Simulation summary

Al$_{3}$Ru$_{2}$ (I4/mmm), rhenium diffusing by the vacancy mechanism, on the Al sublattice, in a pair with one Al vacancy; DFT-r2SCAN; Bader charge of Re (at the transition state): -0.98 e; magnetic moment of Re (at the transition state): 0 μB; relaxation volume (at the transition state): -6.8 Å³; shortest Re-Ru distance (at the transition state): 2.43 Å; shortest Re-Al distance (at the transition state): 2.60 Å
Al$_{2}$Au (Fm$\bar{3}$m), rhenium dopant on an aluminum site; DFT-r2SCAN; Bader charge of Re: 0.08 e; magnetic moment of Re: 0.82 μB; relaxation volume: 0.2 Å³; shortest Re-Au distance: 2.62 Å; shortest Re-Al distance: 2.97 Å